compound, method, remark, result
the reaction Ti(N(CH3)2)2Cl2* + AlI2* → Ti(N(CH3)2)2Cl* + AlClI2* on Al-terminated γ-TiAl(110), harmonic transition-state theory on rev-vdW-DF2, this method missed its lab check on barriers, log10 of the reverse reaction rate per site in s⁻¹ at unit coverages and 300 °C 9.3
SiI3N(C(CH3)(NCH3))(CH3)_ad → SiI2N(C(CH3)(NCH3))(CH3)_ad + I_ad on CoSi2(111) (Si termination), harmonic transition-state theory on rev-vdW-DF2, this method missed its lab check on barriers, log10 of the reverse reaction rate per site in s⁻¹ at unit coverages and 300 °C -8.4; base-10 logarithm of the reactive sticking coefficient at 300 °C -3.4
the reaction Si2H6* + F* → SiH3SiH2* + HF* on Si-terminated Mo5Si3(110), harmonic transition-state theory on optB88-vdW//rev-vdW-DF2, the same calculation in rev-vdW-DF2 missed its lab check on barriers; an earlier saddle may be higher; a reactant or product has no intact minimum, log10 of the reverse reaction rate per site in s⁻¹ at unit coverages and 300 °C 6.1
CCCCC* fragmentation step giving CCC* + C2* on a CoAl(110) slab with an Al/Co mixed termination, harmonic transition-state theory on r²SCAN+rVV10//rev-vdW-DF2, the same calculation in rev-vdW-DF2 missed its lab check on barriers; the program warned about an electronic state; the energy of spin polarization is rev-vdW-DF2's; the slab's lower magnetic state isn't used, log10 of the reverse reaction rate per site in s⁻¹ at unit coverages and 300 °C 1.6